Computed values

* otherwise clean Si(001)-2×1, with its top layer of Ge, reaction SiHCl2* → SiHCl* + Cl* (decomposition of an adsorbed fragment; the group's Cl moves to a surface Ge atom that is three or more bonds from its site, and its Si atom bonds to a surface Ge atom that is two bonds from its site) at the two atoms of one dimer (Ge-SiHCl2 and Ge-H), 2.36 nm² cell: rev-vdW-DF2//r²SCAN+rVV10 (remark: not checked against measurements; a state with two lone dangling bonds may have a lower, spin-polarized form) reaction energy 0.55 eV
* CH3NH(ads) → CH2NH(ads) + H(ads) on ε-TaN(10-11) (N termination): RPBE//rev-vdW-DF2 (remark: not checked against measurements) reaction energy (each species adsorbed separately) -0.58 eV
* clean Mo(110), reaction [S]* + MoO2Cl2 → Cl* + [S]MoO2Cl* at a full inhibitor layer of hexanethiol (bound by HexSH → C6H13* + S* + ½ H2; 2.6 per nm²), supercell area of 1.54 nm²: optB88-vdW//r²SCAN+rVV10 (remark: not checked against measurements) reaction energy (from the separated reactants to the adsorbed products) -2.01 eV, reaction energy (from the separated reactants to the separated products) 3.52 eV
* Si(111) with one Cl bonded to every outermost Si atom, etch step (*Si)2SiCl2 + Cl2(g) → (*Si)SiCl3 + *SiCl (Cl2 breaking the Si-Si back bond; once the site has reacted with 1 Cl2), cell area 1.15 nm²: ωB97M-V//r²SCAN+rVV10 (remark: not checked against measurements; a ligand bridges two atoms, which the equation doesn't show; an adsorbed atom starts beneath the surface; includes the strain of a crowded layer; other bonds change too) reaction energy (from the separated reactants to the product) -0.95 eV
* hydroxylated ZrO2(-111) in the monoclinic phase, with 4.5 bridging OH/nm², reaction [C4H8O]H* + Hf(NMe2)4 → [C4H8O]Hf(NMe2)3* + HNMe2 (Hf(NMe2)4 = tetrakis(dimethylamido)hafnium) at a full inhibitor layer of butanal (bound by butanal + H* → C4H9O*; 3.0 per nm²), less one molecule per cell,, supercell area of 1.33 nm²: HSE06-D3(BJ)//r²SCAN+rVV10 (remark: not checked against measurements; the separated products may be too high) reaction energy (from the separated reactants to the separated products) -1.31 eV
* OH-terminated amorphous SiO2 (4.1 OH nm⁻²), reaction O-H* + SiH3(NSi2H6) → O-SiH3* + disilazane, supercell area of 1.45 nm²: rev-vdW-DF2//r²SCAN+rVV10 (remark: not checked against measurements; one patch of a glass that a learned potential made; the slab has a lower form) reaction energy (from the separated reactants to the adsorbed products) -0.95 eV, reaction energy (from the separated reactants to the separated products) -0.44 eV, desorption energy of the gaseous product 0.50 eV
* RuCl2(CO)* → RuCl2* + CO* on Ru/Si-terminated RuSi(110) with the CsCl structure: RPBE//rev-vdW-DF2 (remark: this method puts whole depositions too far uphill) reaction energy (each species adsorbed separately) -0.16 eV
* surface reaction MoOCl4(ads) → MoOCl3(ads) + Cl(ads) on the Mo/N-terminated (001) plane of β-Mo2N: rev-vdW-DF2 (remark: this method puts whole depositions too far uphill) reaction energy (each species adsorbed separately) -0.97 eV